At the DD-RSH-CAM level, Ru on Ba's site in rhombohedral BaTiO3 (space group R3m) shows a distance from the Ru atom to its nearest neighbour, O (charge +4) of 1.58 Å, a displacement of the Ru atom from the lattice site (charge +4) of 1.11 Å, a distance from the Ru atom to its nearest neighbour, O (charge +2) of 1.88 Å, a displacement of the Ru atom from the lattice site (charge +2) of 1.01 Å, a distance from the Ru atom to its nearest neighbour, O (charge +1) of 1.88 Å and a displacement of the Ru atom from the lattice site (charge +1) of 0.99 Å.